First-principles data

* Ra2SH2 (space group I4/mmm): r2SCAN ΔEf -1.17 eV/atom
* PdPtNi2Si4 (space group P1), ordered, space group P1, 67% unlike pairs: r2SCAN ΔEf -0.53 eV/atom
* BaWO4 (space group Cmcm): r2SCAN ΔEf -2.78 eV/atom; vs measured: BaWO4 (I41/a): formation enthalpy -407 kcal/mol (298 K)
* WRu3FeSi5 (space group P4mm): r2SCAN ΔEf -0.36 eV/atom
* Ti4InGa (space group C2/m): SevenNet-0 (machine-learned potential) (remark: doubtful: it relaxed to a cell whose proportions differ from the given one's by over 8%) ΔEf -0.28 eV/atom
* Rb2AgAuH6 (space group I4/mmm): PET-MAD-S 1.6 (machine-learned potential) ΔEf -0.14 eV/atom
* CsKCdPb (space group Ama2): HSE06 ΔEf -0.20 eV/atom
* Cs2HfO3 (space group Cmcm): r2SCAN ΔEf -2.70 eV/atom
* Cr6FeNi5 (space group Immm): PET-OMat-S (machine-learned potential) ΔEf 0.25 eV/atom
* TaRu5CoAl5 (space group I-4m2): HSE06 (remark: doubtful: it includes the strain energy of another functional's geometry) ΔEf -0.84 eV/atom
* Cu4AlGaO7 (space group P6_3/mmc): SevenNet-0 (machine-learned potential) ΔEf -1.16 eV/atom
* Zr6N (space group P-31m): SevenNet-0 (machine-learned potential) ΔEf -0.56 eV/atom
* PbZn4Te5 (space group I4/mmm): LDA (remark: doubtful: it includes the strain energy of another functional's geometry) ΔEf -0.09 eV/atom
* LaHBrI (space group P3m1): r2SCAN+D3(BJ) ΔEf -1.85 eV/atom
* Cs2IrF6 (space group P-3m1): BLYP ΔEf -2.46 eV/atom
* Ga5N4Sb (space group R3m): LDA (remark: doubtful: it includes the strain energy of another functional's geometry) ΔEf -0.65 eV/atom
* Cu2FeAl (space group Fm-3m): AM05 (remark: not the ground state) ΔEf -0.03 eV/atom
* MnAu3Mg (space group P21/m): SevenNet-0 (machine-learned potential) ΔEf -0.32 eV/atom
* NiAgGa4 (space group P4/mmm): SevenNet-l3i5 (machine-learned potential) (remark: doubtful: it relaxed to a cell whose proportions differ from the given one's by over 8%) ΔEf -0.19 eV/atom
* FeCo4Zn2Sn (space group P4/mmm): PBEsol ΔEf -0.02 eV/atom
* Zn8Sn (space group I4/mmm): PBEsol ΔEf 0.07 eV/atom
* ZrAg5 (space group P4/mmm): TPSS ΔEf -0.01 eV/atom
* W2Nb3Ni (space group Pmmm): r2SCAN ΔEf 0.31 eV/atom
* MgNi6Ga (space group P4/mmm): HSE06 ΔEf -0.23 eV/atom
* Zr2Fe8SiGe3 (space group Amm2), spins ferromagnetic: LDA (remark: doubtful: it includes the strain energy of another functional's geometry) ΔEf -0.38 eV/atom
* Ba3CaS4 (space group P4/mmm): r2SCAN ΔEf -2.37 eV/atom
* KRb5Ag2Br4 (space group C2/m): HSE06 ΔEf -1.21 eV/atom
* Pt5PdS12 (space group C2/m): r2SCAN+D3(BJ) ΔEf -0.47 eV/atom
* Ga2AsBi (space group I-42d): SCAN ΔEf -0.15 eV/atom
* TaCo2Cu (space group Fm-3m): RPA@r2SCAN (remark: doubtful: it includes the strain energy of another functional's geometry) ΔEf -0.05 eV/atom
* Na3LuCl6 (space group R3): r2SCAN ΔEf -2.30 eV/atom
* MnFeCoNi5 (space group Amm2): MACE-MPA-0 (machine-learned potential) ΔEf -0.09 eV/atom